Computed values

Task: estimate the DFT-r2SCAN result for As on B's site next to interstitial H in cubic BAs (space group F-43m) (charge +1, C3v symmetry, local vibrational mode: the highest of 2, mainly a stretch of As-H) (remark: the cell may be too small).
Answer: v = 0 → 1 transition wavenumber in this mode's one-dimensional anharmonic potential 1975 cm^-1, ν_anh(0→2) 3871 cm^-1, anharmonic v = 0 → 1 transition wavenumber on deuteration (H → D) 1420 cm^-1, hydrogen-to-deuterium ratio of anharmonic vibrational wavenumbers 1.391 and relative anharmonic shift from the harmonic wavenumber -4.1 %